Q: What does rev-vdW-DF2//r2SCAN+rVV10 give for GaEt3 adsorbed on bare wurtzite ZnO(10-10) (intact molecule, surface coverage 0.75 nm^-2) (remark: not checked against measurements)?
A: The adsorption energy (negative if bound) is -1.73 eV.

Q: What does RPBE-D3//r2SCAN+rVV10 give for HNEt2 adsorbed on fluorinated monoclinic HfO2(-111), with 18.3 F per nm² (intact molecule, surface coverage 0.76 nm^-2) (remark: not checked against measurements; the surface is metastable, as it has a lower form; a bond of the surface opens)?
A: The adsorption energy (negative if bound) is -1.03 eV.

Task: estimate the RPBE//rev-vdW-DF2 result for atomic Cl adsorbed on Si-terminated tetragonal MoSi2(112) precovered with 4.8 Cl per nm² (supercell area of 1.24 nm²) (remark: the same calculation in rev-vdW-DF2 missed its lab check on clean surfaces; the surface itself rearranges; the layer rearranges into a higher form than its reference, and a lower one may exist).
Answer: adsorption energy (negative if bound) -2.45 eV and change in adsorption energy from the clean surface (positive if weaker) 1.00 eV

Q: What does HSE06-D3//r2SCAN+rVV10 give for CpH adsorbed on hydroxylated α-Al2O3(0001), with 15.3 bridging OH per nm² (intact molecule, surface coverage 0.73 nm^-2) (remark: not checked against measurements)?
A: The adsorption energy (negative if bound) is -0.59 eV.

Q: What does optB88-vdW give for N₂O on the bare (001) surface of TiSi₂ in the C54 structure (intact molecule, surface coverage 0.64 nm^-2) (remark: not checked against measurements; the thin slab distorts; the surface is metastable, as it has a lower form; at best metastable, as a reacted form is lower in r2SCAN+rVV10)?
A: The adsorption energy (negative if bound) is -2.92 eV.

Task: estimate the HSE06-D3//r2SCAN+rVV10 result for TiCp2Cl2 adsorbed on α-cristobalite SiO2(101) with 4.9 single silanols per nm² (intact molecule, surface coverage 0.61 nm^-2) (remark: the same calculation in r2SCAN+rVV10 missed its lab check).
Answer: adsorption energy (negative if bound) -1.04 eV

Task: estimate the HSE06-D3//r2SCAN+rVV10 result for H₂ on mono-F-terminated Si(100)-(2×1), both dimer atoms carrying one F each (intact molecule, surface coverage 0.85 nm^-2) (remark: not checked against measurements).
Answer: adsorption energy (negative if bound) -0.09 eV

Task: estimate the RPBE-D3//r2SCAN+rVV10 result for aniline adsorbed on bare β-Si3N4(0001) (intact molecule, surface coverage 0.67 nm^-2) (remark: not checked against measurements; the surface is metastable, as it has a lower form).
Answer: adsorption energy (negative if bound) -3.33 eV

Q: What does r2SCAN+rVV10 give for H2O adsorbed on bare Pd(111) (coverage 0.95 per nm², intact) (remark: this method missed its lab check)?
A: The adsorption energy (negative if bound) is -0.52 eV.

Task: estimate the rev-vdW-DF2//r2SCAN+rVV10 result for AlCl₃-adsorbed slab of hydroxylated β-Ga₂O₃(010) with 5.8 terminal OH and 5.8 bridging OH per nm² (intact molecule, surface coverage 0.73 nm^-2) (remark: not checked against measurements; counts from the monomer, though the vapour can be largely dimers; at best metastable, as a reacted form is lower in r2SCAN+rVV10).
Answer: adsorption energy (negative if bound) -2.28 eV

Task: estimate the vdW-DF2 result for MeNH2 adsorbed on bare TiN(100) (intact molecule, surface coverage 0.86 nm^-2) (remark: the same calculation in r2SCAN+rVV10 missed its lab check; the program warned about an electronic state).
Answer: adsorption energy (negative if bound) -0.93 eV

Q: What does rev-vdW-DF2 give for AlMe3 adsorbed on θ-TaN(0001), with a full layer of NH in the places of the next N (intact molecule, surface coverage 1.12 nm^-2) (remark: not checked against measurements; an idealized termination; counts from the monomer, though the vapour can be largely dimers)?
A: The adsorption energy (negative if bound) is -0.67 eV.